{"compound": "vapor-phase abstraction reaction of IrF6 with hydrogen atoms producing IrF5 and HF", "method": "ωB97X-D3(BJ)", "distance between the Ir and F atoms of the reacting bond in the first reactant [Å]": 1.83, "Ir-F Mayer BO (reacting bond, reactant 1)": 0.96, "first reactant's Hirshfeld charge on iridium [e]": 0.87}